Calculated properties

[GGA-PBE] orthorhombic PdSiW (#62): volume per atom = 14.8 Å³/atom
[GGA-PBEsol] BaCaRu2O6 (P4/mmm): heat of formation = -1.83 eV/atom
[r²SCAN] orthorhombic HfN4Ti2Zr (#47): lowest optical phonon frequency at Γ (imaginary shown as negative) = 104.2 1/cm
[GGA-PBE] trigonal Mn2STe (#156), P = 1.5 GPa: volume per atom = 25.8 Å³/atom
[HSE06] Sb2Se2Te, atomically thin sheet: calculated E_g = 1.11 eV
[r²SCAN] orthorhombic Fe2Ni3Ru3 (#47), +2.4% [010] uniaxial strain: magnetic moment = 0.99 μB per atom
[GW (G₀W₀@PBE)] orthorhombic O2Si (#20): calculated E_g = 8.79 eV; vs measured: O2Si (quartz, P3121): band gap = 9.3 eV (single crystal, 298 K, indirect)
[WC] orthorhombic Fe3Ni5PdPt3 (#47): density of states N(E) averaged over approximately E_F ± 0.4 eV = 0.944 states/eV per atom, spin polarisation near the Fermi level = -49.25 %, largest atomic spin magnetic moment = 3.037 μB